First-principles data

formula & symmetry & method & V/N [A^3/atom] \\
\hline
Er2CBi & P63/mmc & r²SCAN & 21.9 \\
K$_6$PdTe$_2$ & P$\bar{6}$2m, #189 & r²SCAN+rVV10 & 37.7 \\